DFT results

Calculations on a (100)-oriented surface of MgSb2O6 in No. 136 with r2SCAN+rVV10 yield a surface energy γ of 1.70 J m-2. With r2SCAN, we obtain for LuY4Co4Al3 in Pm a net magnetization of 0.01 μ_B/atom. Calculations on a (331)-oriented surface of ordered BeTe0.5Se0.5 in No. 65 with r2SCAN+rVV10 yield a surface energy γ of 0.48 J m-2. With r2SCAN, we obtain for PbHg2Hf3Sc3B8N in No. 156 a formation energy of -0.91 eV atom⁻¹. Calculations on K2SrCu2Ge2Se6 in C2 with r2SCAN+rVV10 yield a net magnetization of 0.00 μ_B/atom. With r2SCAN, we obtain for GaZn2AgO4 in No. 121 a net magnetization of 0.00 μ_B/atom. Calculations on Ga13Cs3As10 in No. 148 with r2SCAN+rVV10 yield a volume of 24.1 Å³/atom. With r2SCAN+rVV10, we obtain for Nd7B8C8Te2SeS2 in P1 a formation energy of -0.95 eV atom⁻¹. Calculations on a (0001)-oriented surface of RbScC2O6 in No. 148 with r2SCAN yield a valence band maximum below the vacuum level of 4.40 eV. Calculations on V4Mn3Ni3O16 in No. 20 with r2SCAN+U yield a formation energy of -2.08 eV atom⁻¹. Calculations on AlSc22GdTe12S24 in No. 25 with r2SCAN+rVV10 yield a crystallographic density D_x of 3.84 g/cc, an energy above the lowest-energy combination of other phases of 58 meV per atom and an energy of cohesion of 5.28 eV atom⁻¹. Calculations on Al2CuCo in No. 225 with r2SCAN yield a shear modulus of 86 GPa and a Young's modulus (Y) of 216 GPa. Calculations on Bi3Ir3Zr10O2 in No. 189 with PBEsol yield a formation energy of -1.01 eV atom⁻¹. Calculations on a (10-1)-oriented surface of CoFeMn in No. 11 with r2SCAN yield a work function φ of 3.96 eV. Calculations on CdGeN2 in No. 122 with HSEsol yield a calculated bandgap of 2.12 eV. Calculations on In2Cs2SiSe6 in No. 140 with HSE06 yield a formation energy of -0.95 eV atom⁻¹. Calculations on Al14InRu8Co8Sc in No. 115 with r2SCAN yield a calculated bandgap of 0.00 eV. With r2SCAN, we obtain for BaO4 in No. 136 a crystallographic density D_x of 4.00 g/cc, an energy above the lowest-energy combination of other phases of 93 meV per atom and an energy of cohesion of 3.85 eV atom⁻¹. Calculations on a (310)-oriented surface of Ir2Rh5Ta4Hf2Sb7 in No. 1 with r2SCAN (remark: may be polar) yield a surface energy γ of 1.81 J m-2. Calculations on Ti4Li2N5 in No. 164 (face: (0 1 6)) with r2SCAN yield a {016} Wulff area fraction of 33 %. With r2SCAN, we obtain for GaMoWB2 in No. 59 a bulk modulus B_0 of 266 GPa. With r2SCAN+rVV10, we obtain for BaAu2SiSe4 in I222 a bulk modulus B_0 of 35 GPa. Calculations on CdI in No. 164 (compare: mixture) with LDA yield a calculated LDA band gap of 1.50 eV. Calculations on Re2B3 in P63/mmc with r2SCAN yield a net magnetization of 0.00 μ_B/atom.